First-principles data

## amorphous In-Ga-Zn oxide (In:Ga:Zn = 2:3:1), O atom (bonded to 2 In, 1 Ga and 1 Zn; 3.54 Å from the defect) at interstitial H (charge +1; as a hydroxyl; nearest metals Ga at 2.3 Å, Zn at 2.5 Å, In at 2.6 Å, Ga at 3.0 Å and In at 3.2 Å)
DFT (r2SCAN) results
remark: such values missed their lab check; a learned potential made the glass
C_Q(¹⁷O): -2.34 MHz
ηQ: 0.82

## GaF3(01-12) with one added GaF3 unit, ligand transfer F* + AlCl(CH3)2 → CH3* + AlFCl(CH3), which hands CH3 to the added Ga atom (originally bonded to 6 F), 2.01 nm² cell
r2SCAN+rVV10 results
remark: not checked against measurements
reactant adsorption energy before reaction (negative means binding): -2.34 eV
reaction energy ΔE = E(separated products) − E(separated reactants): -1.46 eV
E(adsorbed products) − E(separated reactants): -1.69 eV
desorption energy (E_des) of the gas-phase product: 0.24 eV

## bare W(110), band of the W-O stretch of O bonded to C and two W (mixed with the skeletal bend at C bonded to O, Ru and three W; one mode per cell) at the reacting site after the step Ru(dmbd)(CO)3 → Ru(dmbd)(CO)2* + CO* (dmbd = 2,3-dimethylbutadiene), 1.1 nm² cell
r2SCAN+rVV10 results
remark: the product may have lower forms
avg. bond length (stretching bonds): 2.237 Å
Cartesian harmonic force constant k coupling the two atoms along their bond: 3.5 eV/Å²
participation of the named motion in the band: 29 %

## a C dangling bond (backed by three Si, a C adatom on the hollow site) with added H near the interface of SiO2 on the polar faces of 4H-SiC (model 3), 0.4 Å into the amorphous SiO2 from interface 1, the Si face, (0001), of 4H-SiC against SiO2
TASK results
remark: one site in one model; one charge is only metastable; a lower structure may be missing; the same calculation in HSE06 missed its lab check
Et − Ev (0/-1), 4H-SiC: 3.24 eV

## amorphous Ga-Zn oxide (Ga:Zn = 5:1), O atom (bonded to 2 Ga and 1 Zn; 3.44 Å from the defect) at two interstitial H from a split H2 (charge 0; as one H on metal and a hydroxyl; the metals nearest to either H are Ga at 1.6 Å, Ga at 2.4 Å, Ga at 2.5 Å, Zn at 2.8 Å and Ga at 3.0 Å)
LAK on r2SCAN geometries results
remark: such values missed their lab check; a learned potential made the glass
C_Q(¹⁷O): 5.00 MHz

## monoclinic zirconium dioxide, C_O-Y_Zr, charge +2, spin 1/2, on the O site with 3 Zr at a mean 2.09 Å, about C1 symmetry, nucleus: O with 4 Zr at 2.13 to 2.32 Å, 2.59 Å from the atom with the most spin
PBEsol on HSE06 geometries results
a_iso(¹⁷O): -6.25 MHz
anisotropic ¹⁷O hyperfine coupling constant b (A∥ = a + 2b): -2.21 MHz
¹⁷O quadrupole coupling constant: -0.98 MHz
Voronoi spin population of the atom: 0.019 electrons

## a-Al2O3 with OH coverage of 7.2 nm⁻², Mo atom (in C12H31MoN4; bonded to 4 N, and to O of the surface) of reacted Mo(NtBu)2(NMe2)2 (turned into C12H31MoN4 (with H from the slab, on O)), adsorbed at an areal density of 0.45/nm²
r2SCAN ΔSCF on r2SCAN+rVV10 geometries results
remark: its lab check passed, but had no case like this; one small patch, and a learned potential made the glass; the surface is metastable, as it has a lower form; its calibration, in a metal, may not carry over; other products may be lower; less sure for a transition metal in a compound
Mo 3d5/2 core ionization energy (relative to the vacuum level of the surface with no adsorbate, calibrated using one experimental peak): 235.97 eV

## α-cristobalite SiO2(101) with 4.9 single silanols per nm², B atom (in BCl; bonded to Cl, and to 2 O of the surface) of the adsorbed product of the step O-H* + O-BCl2* → (O)2BCl* + HCl (earlier: BCl3 binds at O-H and loses Cl as HCl), coverage 0.61 per nm²
HSE06 ΔSCF on r2SCAN+rVV10 geometries results
remark: not checked against measurements; the product may have lower forms
XPS chemical shift of B 1s vs. B bonded to 3 Cl in BCl3(g): -0.62 eV